Simulation summary

Crystal	Space group	System	Theory	Remark	Result
Mn<sub>3</sub>SnGe<sub>2</sub>	P6/mmm, hexagonal	Al dopant on a Sn site, 1 in 6	GGA-PBEsol	-	substitution energy 0.3 eV
sodalite-type Ca<sub>4</sub>Al<sub>6</sub>O<sub>13</sub>	-	Nb dopant on an Al site, 1 in 12	GGA-PBEsol	-	a-axis lattice constant 8.789 Å; mean dopant–neighbour distance over the 4 closest atoms 1.929 Å; relative variation of the volume per atom 0.138 %
In<sub>6</sub>N<sub>4</sub>PAs	P3m1, trigonal	C dopant on a N site (site 3 of 4), 1 in 12	GGA-PBEsol	doubtful	net spin magnetisation per cell 0.117 Bohr magnetons; maximum site-projected spin moment 0.023 Bohr magnetons
VMn<sub>2</sub>As	Fm-3m, cubic	-	GGA-PBEsol	-	a-axis lattice constant 5.655 Å; mass density 8.658 g/cc; mean NN distance 2.449 Å; shortest interatomic contact 2.449 Å
La5Ir2	C2/c	(001) surface, 3.6 Å film	GGA-PBEsol	-	density of electronic states g(E) within roughly 0.2 eV on either side of the Fermi level 1.367 states/eV per atom
Lu2Ni2In	P4/mbm	-	SevenNet-0 (machine-learned potential)	-	mean atomic volume 19 Å3/atom
LiTlCl4	C2/m	-	r2SCAN+D3(BJ)	-	ΔH<sub>f</sub> -1.3 eV per atom
In<sub>5</sub>GaSe<sub>4</sub>S<sub>2</sub>	P3m1, trigonal	neutral S vacancy (site 2 of 2), 36-atom cell	r2SCAN+rVV10	-	calculated largest eigenvalue gap in the neighborhood of the Fermi level 0.759 eV; calculated energy separation between the highest filled and lowest empty states 0.759 eV
Sb<sub>2</sub>SeTe<sub>2</sub>	P-1, triclinic	neutral Se-on-Te antisite (site 3 of 3), 30-atom cell, from the pure elements	PET-OMat-S+D3(BJ) (machine-learned potential)	-	E<sub>form</sub> -0.3 eV
KHI2	I4/mcm	-	DFT-LDA	without LO-TO splitting	top zone-centre optical mode 1077 cm⁻¹
1T-TiSe<sub>2</sub>	-	-	DFT-LDA	-	density of electronic states g(E) within roughly 0.4 eV on either side of the Fermi level 0.379 states/eV per atom
IrB<sub>3</sub>	P6<sub>3</sub>/mmc, hexagonal	(11-20) slab, 7.3 Å film	TM	-	WF 5.3 eV
SSb₂SeTe	-	Sn_Sb (site 4 of 6) in a sheet, 1-in-18 replacement	SCAN+rVV10	doubtful: the cells may differ in a second way, such as a distortion that only some of them made, so their differences needn't come from the stated change	WF 5.3 eV
La<sub>3</sub>Se<sub>2</sub>S	P-3m1, trigonal	neutral La vacancy (next to 3 S and 3 Se), 24-atom cell	r²SCAN	-	mean outward relaxation of the nearest neighbours around the defect 0.033 Å; displacement d<sub>max</sub> of the most displaced host atom 0.092 Å
YRh2B2C	I4/mmm	(100) surface, 3.7 Å film	SCAN+rVV10	-	WF 4.3 eV
ThCrS<sub>3</sub>	Pnma, orthorhombic	(001) slab, 11.7 Å film	HISS	not the ground state; doubtful: it includes the strain energy of another functional's geometry	specific surface energy 0.6 J/m^2
Ti<sub>6</sub>N<sub>2</sub>O	P-31m, trigonal	-	HSE	-	density of electronic states g(E) within roughly 0.4 eV on either side of the Fermi level 0.447 states/eV per atom
FeCoPt<sub>4</sub>Ni<sub>2</sub>	I4/mmm, tetragonal	(100) slab, 9.5 Å film	GGA-PBEsol	-	specific surface energy 2.5 J/m^2
Sr3Ca2Sb3	P63/mcm	neutral Sb vacancy, 32-atom cell, from the pure elements	r²SCAN	-	E<sub>form</sub> 3.6 eV
Fe<sub>3</sub>Al<sub>2</sub>Si<sub>3</sub>	P-1, triclinic	C dopant on a Si site (6-fold site), 1 in 12	r²SCAN	doubtful: the result may have an error that comes from the set-up or the analysis	mean dopant–neighbour distance over the 6 closest atoms 2.229 Å
PbBi<sub>2</sub>SnO<sub>6</sub>	R-3, rhombohedral	neutral Sn-on-Bi antisite, 40-atom cell, from the pure elements	SevenNet-0 (machine-learned potential)	doubtful: the cells may differ in a second way, such as a distortion that only some of them made, so their differences needn't come from the stated change	E<sub>form</sub> -0.6 eV
Cu<sub>5</sub>Hg<sub>2</sub>Ga	Fmmm, orthorhombic	-	GGA-PBEsol	-	density of electronic states g(E) within roughly 0.4 eV on either side of the Fermi level 0.242 states/eV per atom
Mo<sub>2</sub>SSe<sub>2</sub>Te	Cm, monoclinic	2D sheet, 2 layers	HSE06+D3	-	calculated E<sub>g</sub> (direct) 1.679 eV
BaCa<sub>2</sub>ScTi<sub>2</sub>O<sub>9</sub>	P-3m1, trigonal	-	rMS-RPBEl	-	density of electronic states g(E) within roughly 0.4 eV on either side of the Fermi level 0.425 states/eV per atom
WPt<sub>2</sub>	-	(010)-cut slab, about 8 Å thick	GGA-PBEsol	-	a-axis lattice constant 2.759 Å; b-axis lattice constant 8.261 Å; mean NN distance 2.687 Å; height difference Δz between the highest and lowest atoms 5.856 Å
Ti<sub>2</sub>ZnO	P2<sub>1</sub>/m, monoclinic	neutral Zn vacancy, 32-atom cell, from the pure elements	HSE	doubtful: it includes the strain energy of another functional's geometry	E<sub>form</sub> 2.2 eV
CeRuSiH	P4/nmm, tetragonal	neutral H vacancy, 32-atom cell, from the pure elements	r²SCAN	doubtful: it includes the strain energy of another functional's geometry	E<sub>form</sub> 0.8 eV
SnGe2	C2/m	-	GGA-PBEsol	-	density of electronic states g(E) within roughly 0.4 eV on either side of the Fermi level 0.094 states/eV per atom
Ca<sub>3</sub>Sn	P6<sub>3</sub>/mmc, hexagonal	(10-10) slab, 12.3 Å film	GGA-PBEsol	-	specific surface energy 0.8 J/m^2
Ti<sub>5</sub>PtZn<sub>2</sub>	I4/mmm, tetragonal	(100) slab, 9.5 Å film	MACE-MPA-0 (machine-learned potential)	-	specific surface energy 1.6 J/m^2
SrHOBr	C2/m, monoclinic	(010) slab, 6.4 Å film	HISS	-	calculated E<sub>gap</sub> 5.9 eV
infinite-layer SrCuO2	P4/mmm	Y substituting for Sr, 1 in 8	PBEsol+DMFT	-	largest lasting magnetic moment of any d shell in the paramagnetic regime 0.101 Bohr magnetons; largest instantaneous d-shell moment m<sub>inst</sub> 0.688 Bohr magnetons